Simulation summary

At the HSE06 on r²SCAN geometries level, an In atom (bonded to 5 O; 3.24 Å from the defect) at an O vacancy holding one H (charge +1; as H on metal; the missing O was bonded to 1 In and 2 Ga; nearest metals Ga at 1.8 Å, Ga at 2.0 Å, In at 2.5 Å, In at 3.2 Å and Zn at 3.2 Å) in InGaZnO4 quenched into the amorphous state at 270 K ps⁻¹ (remark: such values missed their lab check, which had only other elements; a learned potential made the glass; includes a lasting rearrangement of the glass) shows a nuclear quadrupole interaction constant C_Q(¹¹⁵In) of 329 MHz.